Calculated properties

Calculations on a P-for-Se substitution (P(Se)) in chalcopyrite silver gallium selenide [I-42d] (1 in 16) with r2SCAN0 yield a computed energy separation between the highest filled and lowest empty states of 1.542 eV, a net magnetic moment of the simulation cell (spin only) of 1 μ_B and a largest on-site spin moment of 0.370 μ_B.
Calculations on a neutral Sn vacancy (site 3 of 4) in SiSn [P3m1] (32-atom cell) with N12 yield a computed energy separation between the highest filled and lowest empty states of 0.000 eV.
With HSE06+D3(BJ), we obtain for Bi16Se11Cl [R3m] a computed energy separation between the highest filled and lowest empty states of 0.000 eV.
Calculations on a P-for-O substitution (P(O)) (site 2 of 4) in hexagonal strontium aluminate [P63] (1 in 24) with RS-DDH yield a computed energy separation between the highest filled and lowest empty states of 3.938 eV, a net magnetic moment of the simulation cell (spin only) of 1 μ_B and a largest on-site spin moment of 0.341 μ_B.
Calculations on Pb substituting for Ga in rock-salt GaN [Fm-3m] (1 in 27) with DFT-LDA yield a computed energy separation between the highest filled and lowest empty states of 0.000 eV.
Calculations on a Te-for-O substitution (Te(O)) in rutile germanium dioxide (1 in 32) with DFT (PBEsol) yield a computed energy separation between the highest filled and lowest empty states of 0.405 eV.
Calculations on a Cu-for-Mn substitution (Cu(Mn)) (8-fold site) in Mn2La3Sb3O14 [R-3m] (1 in 4) with CAM-B3LYP yield a computed energy separation between the highest filled and lowest empty states of 3.399 eV, a net magnetic moment of the simulation cell (spin only) of 16 μ_B and a largest on-site spin moment of 4.404 μ_B.
With r2SCAN meta-GGA, we obtain for a neutral P vacancy (V(P)) (site 2 of 2) in Ga7P6As [R3] (28-atom cell) (remark: doubtful: a missing or small moment may come from starting with too little spin, or none) a computed energy separation between the highest filled and lowest empty states of 0.000 eV.
Calculations on Ir substituting for W in tetragonal WO3 [P4/ncc] (1 in 8) with AM05 (remark: doubtful: the moment doesn't fit the electron count, so bands are partly filled on this k-mesh) yield a computed energy separation between the highest filled and lowest empty states of 0.000 eV.
Calculations on an In-for-Hg substitution (In(Hg)) (site 4 of 4) in Hg4STe3 [R3m] (1 in 16) with WC yield a computed energy separation between the highest filled and lowest empty states of 0.000 eV.
Calculations on aluminum incorporated on the bismuth sublattice in Bi₂SrO₆ [P-31m] (substitution level 1/6) with r2SCAN50 yield a computed energy separation between the highest filled and lowest empty states of 2.576 eV, a net magnetic moment of the simulation cell (spin only) of 2 μ_B and a largest on-site spin moment of 0.348 μ_B.
With r2SCAN meta-GGA, we obtain for Ge substituting for Tl in Pd2TlSe3 [P-3m1] (1 in 6) a computed energy separation between the highest filled and lowest empty states of 0.000 eV.
With rev-vdW-DF2, we obtain for a Na-for-Hf substitution (Na(Hf)) in hafnium pentatelluride [Cmcm] (1 in 6) a computed energy separation between the highest filled and lowest empty states of 0.000 eV.
Calculations on Ga2In3P2Sb3 [Cm] with HISS yield a computed energy separation between the highest filled and lowest empty states of 0.041 eV.
With HSE06 hybrid DFT, we obtain for Cd substituting for Hg in Ca2HgSn [Fm-3m] (1 in 8) a computed energy separation between the highest filled and lowest empty states of 0.000 eV.
With HSE06 hybrid DFT, we obtain for a neutral Si vacancy (V(Si)) (site 5 of 5) in GeSi5 [P2] (48-atom cell) a computed energy separation between the highest filled and lowest empty states of 0.140 eV.
With HSE06 hybrid DFT, we obtain for a Ta-for-Cu substitution (Ta(Cu)) in delafossite copper aluminum oxide [R-3m] (11.1% Ta) a computed energy separation between the highest filled and lowest empty states of 1.083 eV, a net magnetic moment of the simulation cell (spin only) of 2 μ_B and a largest on-site spin moment of 0.647 μ_B.
Calculations on Al3Ga4AsSb6 [P1] with HSE06 hybrid DFT yield a computed energy separation between the highest filled and lowest empty states of 0.044 eV.
With DFT (PBEsol), we obtain for a Pd-for-Ni substitution (Pd(Ni)) in Ni2ScB [P3212] (1 in 18) a computed energy separation between the highest filled and lowest empty states of 0.000 eV.
Calculations on a neutral Pb-on-Te antisite (site 2 of 2) in Pb4SeTe3 [Cmmm] (32-atom cell) with r2SCAN+rVV10 (remark: doubtful: the moment doesn't fit the electron count, so bands are partly filled on this k-mesh) yield a computed energy separation between the highest filled and lowest empty states of 0.000 eV.
Calculations on a neutral Ge antisite on the Te site (Ge(Te)) (site 2 of 3) in Ge7S2Se2Te3 [Cm] (56-atom cell) with DFT (PBEsol) yield a computed energy separation between the highest filled and lowest empty states of 0.000 eV.
With HSE06 hybrid DFT, we obtain for a Ce-for-Lu substitution (Ce(Lu)) (site 2 of 2) in X1-LSO (1 in 8) a computed energy separation between the highest filled and lowest empty states of 3.572 eV, a net magnetic moment of the simulation cell (spin only) of 1 μ_B and a largest on-site spin moment of 0.971 μ_B.
Calculations on a neutral interstitial O atom (O(i)) in Ga5In2PAs6 [R3m] (42-atom cell) with MS-PBEl yield a computed energy separation between the highest filled and lowest empty states of 0.175 eV.
Calculations on a neutral Ca vacancy (V(Ca)) in HgCa2I4 [R-3m] (28-atom cell) with HSE06 hybrid DFT yield a computed energy separation between the highest filled and lowest empty states of 1.711 eV.
Calculations on a neutral Mo vacancy (V(Mo)) (next to 4 Se and 2 Te) in Mo3WSe7Te [Pm] (24-atom cell) with r2SCAN+D3(BJ) yield a computed energy separation between the highest filled and lowest empty states of 0.000 eV.
With HSE06 hybrid DFT, we obtain for a neutral Li interstitial in Li3As [P63/mmc] (24-atom cell) a computed energy separation between the highest filled and lowest empty states of 0.000 eV.
With DFT (PBEsol), we obtain for a Cu-for-Cd substitution (Cu(Cd)) (site 3 of 3) in HgCdTe2 [P3m1] (1 in 9) a computed energy separation between the highest filled and lowest empty states of 0.000 eV.
Calculations on a Sn-for-Zn substitution (Sn(Zn)) in stannite ZnCu2SiTe4 (1 in 4) with r2SCAN0 yield a computed energy separation between the highest filled and lowest empty states of 0.000 eV.
Calculations on an In-for-Sn substitution (In(Sn)) (site 1 of 3) in Sn3Pb4S5Se2 [Cm] (1 in 9) with DFT (PBEsol) yield a computed energy separation between the highest filled and lowest empty states of 0.000 eV.
With HSE06 hybrid DFT, we obtain for Ba2CuTeO6 [C2/m] a computed energy separation between the highest filled and lowest empty states of 2.845 eV and a largest on-site spin moment of 0.753 μ_B.
With rMS-RPBEl, we obtain for Cl substituting for S in Cd2Hg2SSe3 [P3m1] (1 in 4) a computed energy separation between the highest filled and lowest empty states of 0.000 eV.
With HLE17, we obtain for a neutral As vacancy (V(As)) (site 2 of 3) in Ga7InP2As6 [Cmm2] (32-atom cell) a computed energy separation between the highest filled and lowest empty states of 0.000 eV.